* CoF$_{3}$ (C2/c, #15): r²SCAN+U percent change of axes for 1 percent of volume (a) 0.59, percent change of axes for 1 percent of volume (b) 0.47, percent change of axes for 1 percent of volume (c) 0.15
* Sc$_{4}$Zr$_{3}$O$_{12}$ (P1, #1): DFT-r2SCAN highest polar longitudinal frequency 760 cm-1